Calculated properties

crystal	symmetry	system	theory	remark	formation energy [eV]
rhombohedral SnIn2Pd4Ca	R-3m, no. 166	Ca_In^0, 32 atoms per supercell, pure elements as reference	r2SCAN-L	doubtful: it includes the strain energy of another functional's geometry	-0.25